formula & symmetry & method & remark & result \\
\hline
Ag₂F₈Mg & P2₁/c, #14 & DFT (r2SCAN) & - & 4d-projected electron count per Ag site in the occupied bands 8.9; DOS-weighted average of E − E_VBM over occupied Ag 4d states -3.01 eV; 2p-projected electron count per F site in the occupied bands 5.6; DOS-weighted average of E − E_VBM over occupied F 2p states -2.28 eV \\
C₁₆H₁₂O₃ & P1̄, #2 & r2SCAN+rVV10 & - & energy above the convex hull 217 meV/atom; crystal binding energy relative to isolated atoms 5.31 eV/atom; mass per unit volume 1.47 g/cm^3 \\
H₈Mg₂MnSr & P3̄m1, #164 & DFT (r2SCAN) & - & in-plane (ab) electron effective mass 2.6 m0; electron m* (∥ c) 36 m0 \\
LaO₈S₂Tl & R3̄m, #166 & DFT (r2SCAN) & - & 4f-projected electron count per La site in the occupied bands 0.2; DOS-weighted average of E − E_VBM over occupied La 4f states -1.93 eV; 3p-projected electron count per S site in the occupied bands 1.2; DOS-weighted average of E − E_VBM over occupied S 3p states -5.91 eV; 2p-projected electron count per O site in the occupied bands 4.8; DOS-weighted average of E − E_VBM over occupied O 2p states -2.66 eV \\
BiGaLi₄O₆ & C2, #5 & DFT (r2SCAN) & - & energy above the convex hull 9 meV/atom; crystal binding energy relative to isolated atoms 4.22 eV/atom; mass per unit volume 5.75 g/cm^3; formation enthalpy with spin-orbit coupling -1.810 eV/atom \\
CsFNpSe₂ & P2₁/m, #11 & r2SCAN+rVV10 & - & Np–F nearest-neighbor distance 2.11 Å; Np–Se nearest-neighbor distance 2.80 Å; Cs–F nearest-neighbor distance 2.90 Å \\
GeNi₈P₂ & Immm, #71 & DFT (r2SCAN) & - & V_zz(Ge) 4.74 ×10²¹ V/m²; Ge quadrupolar asymmetry parameter η_Q 0.00; absolute value of eQV_zz/h at the germanium nucleus 22.5 MHz; highest nuclear quadrupole resonance frequency of germanium 3.75 MHz; V_zz(P) -1.74 ×10²¹ V/m²; P quadrupolar asymmetry parameter η_Q 0.64 \\
AlCoSc & P6̄2m, #189 & DFT (r2SCAN) & - & average Bader charge of Sc 1.48 e; average Bader charge of Co -2.45 e; average Bader charge of Al 0.96 e \\
C₃H₈N₂S₂ & P2₁/c, #14 & hybrid DFT (HSE06) & - & calculated band gap E_g 3.84 eV \\
InMgScSe₃ & Cmcm, #63 & r2SCAN+rVV10 shifted to the HSE06 gap & - & calculated blueshift of the absorption onset from the bandgap 0.56 eV; threshold energy for direct absorption of 10 per micrometer 2.75 eV; linear absorption coefficient (direct transitions, 589 nm) 0.00 per μm; ideal solar cell efficiency for a 0.5 μm thick absorber with direct absorption only 10.0 % \\
Al₉Rh₂Y & I4₁/amd, #141 & DFT (r2SCAN) & metallic, and in good metals electrons carry most of the heat & bulk/shear modulus ratio 2.37; longitudinal speed of sound 6.38 km s⁻¹; speed of sound (transverse waves) 3.32 km s⁻¹; average sound speed v_avg 3.71 km s⁻¹; Debye characteristic temperature 436 K; minimum lattice thermal conductivity κ_min 1.1 W m-1 K-1 \\
AgCeCl₆Tl & P3̄1c, #163 & r2SCAN+rVV10 & - & average Bader charge of Tl 0.81 e; average Bader charge of Ag 0.66 e; average Bader charge of Ce 2.21 e; average Bader charge of Cl -0.61 e \\
C₁₈H₉BBrF₂N₃ & P1̄, #2 & r2SCAN+rVV10 & - & energy spacing of the two uppermost valence bands 0.00 eV \\
NbV₃W₂ & Cmmm, #65 & DFT (r2SCAN) & - & real part of the relative permittivity at 633 nm 2.7; absorptive part ε_2 of the complex permittivity for 633 nm light 26 \\
TiV2Al3 & Cmmm & DFT (r2SCAN) & - & ρλ figure of merit along the worst transport axis 33.3 ×10⁻¹⁶ Ω m² \\
AlInMg₂ & R3̄m, #166 & DFT (r2SCAN) & - & imaginary dielectric function ε_2 (interband only) at 0.5 eV 91; imaginary dielectric function ε_2 (interband only) at 0.75 eV 52; imaginary dielectric function ε_2 (interband only) at 1 eV 28; imaginary dielectric function ε_2 (interband only) at 1.25 eV 22; imaginary dielectric function ε_2 (interband only) at 1.5 eV 15; imaginary dielectric function ε_2 (interband only) at 2 eV 32 \\
AgBrClRb & Cmcm, #63 & hybrid DFT (HSE06) & - & calculated band gap E_g 3.16 eV \\
O₇Pr₄Se₃Si₂ & I4₁/amd, #141 & hybrid DFT (HSE06) & 4f levels left out & calculated lowest direct bandgap 3.27 eV \\
C12H11IO & P-1 & hybrid DFT (HSE06) & - & calculated lowest direct bandgap 4.62 eV; calculated SOC-corrected band gap 4.50 eV; calculated E_g^dir (with SOC) 4.56 eV \\
Fe₂PaSc₂ & Immm, #71 & DFT (r2SCAN) & - & imaginary dielectric function ε_2 (interband only) at 0.5 eV 51; imaginary dielectric function ε_2 (interband only) at 0.75 eV 38; imaginary dielectric function ε_2 (interband only) at 1 eV 31; imaginary dielectric function ε_2 (interband only) at 1.25 eV 35; imaginary dielectric function ε_2 (interband only) at 1.5 eV 39; imaginary dielectric function ε_2 (interband only) at 2 eV 33 \\
BaAgScTe3 & P21/m & r2SCAN+rVV10 & - & V_zz(Ag) 0.95 ×10²¹ V/m²; Ag quadrupolar asymmetry parameter η_Q 0.15; V_zz(Ba) 3.13 ×10²¹ V/m²; Ba quadrupolar asymmetry parameter η_Q 0.53; absolute value of eQV_zz/h at the barium nucleus 17.9 MHz; highest nuclear quadrupole resonance frequency of barium 9.34 MHz \\
AuSeTe & P3m1, #156 & r2SCAN+rVV10 & - & V_zz(Te) 1.26 ×10²¹ V/m²; Te quadrupolar asymmetry parameter η_Q 0.00; V_zz(Se) 2.90 ×10²¹ V/m²; Se quadrupolar asymmetry parameter η_Q 0.00 \\
WPt3 & Pmmn & DFT (r2SCAN) & - & perceptual lightness L* 83; a* (CIELAB colour) -1; CIELAB b* -1; metric chroma C*_ab 1 \\
Mo2Rh & I4/mmm & DFT (r2SCAN) & - & 4d-projected electron count per Mo site in the occupied bands 5.1; barycentre of the filled part of the Mo 4d band referenced to the Fermi energy -2.75 eV; 4d-projected electron count per Rh site in the occupied bands 8.2; barycentre of the filled part of the Rh 4d band referenced to the Fermi energy -3.24 eV \\
Cu₂K₃P₂Rb & Pm, #6 & r2SCAN+rVV10 & - & 3p-projected electron count per P site in the occupied bands 4.7; DOS-weighted average of E − E_VBM over occupied P 3p states -1.69 eV \\
Br₅Cs₄Tl & I4, #79 & r2SCAN+rVV10 shifted to the HSE06 gap & - & threshold energy for direct absorption of 1 per micrometer 4.77 eV; calculated blueshift of the absorption onset from the bandgap 0.02 eV; threshold energy for direct absorption of 10 per micrometer 4.77 eV; linear absorption coefficient (direct transitions, 589 nm) 0.00 per μm; ideal solar cell efficiency for a 0.5 μm thick absorber with direct absorption only 0.0 % \\
EuGe & Cmcm, #63 & DFT (r2SCAN) & - & small-sphere absorption in water over the 400–700 nm range 11 μm²/μm³; small-sphere absorption in water over the 700–1350 nm range 7.1 μm²/μm³ \\
Ge₂PtY & Cmcm, #63 & DFT (r2SCAN) & metallic, and in good metals electrons carry most of the heat & bulk/shear modulus ratio 3.49; longitudinal speed of sound 4.15 km s⁻¹; speed of sound (transverse waves) 1.89 km s⁻¹; average sound speed v_avg 2.13 km s⁻¹; Debye characteristic temperature 236 K; minimum lattice thermal conductivity κ_min 0.61 W m-1 K-1 \\
C₁₁H₁₁FO₂ & P2₁, #4 & r2SCAN+rVV10 shifted to the HSE06 gap & - & threshold energy for direct absorption of 1 per micrometer 4.70 eV; calculated blueshift of the absorption onset from the bandgap 0.06 eV; threshold energy for direct absorption of 10 per micrometer 4.71 eV; linear absorption coefficient (direct transitions, 589 nm) 0.00 per μm; ideal solar cell efficiency for a 0.5 μm thick absorber with direct absorption only 0.0 % \\
IrRuSi₂Sr₂ & P4̄m2, #115 & DFT (r2SCAN) & - & perceptual lightness L* 65; a* (CIELAB colour) 6; CIELAB b* 4; metric chroma C*_ab 7 \\
BaSSrTe & R3m, #160 & r2SCAN+rVV10 & - & energy above the convex hull 75 meV/atom; crystal binding energy relative to isolated atoms 4.66 eV/atom; mass per unit volume 4.61 g/cm^3; formation enthalpy with spin-orbit coupling -2.223 eV/atom \\
Al₂AuCu₃ & C2/m, #12 & DFT (r2SCAN) & - & average Bader volume of Cu 13.5 Å3; average Bader volume of Au 24.9 Å3; average Bader volume of Al 8.0 Å3 \\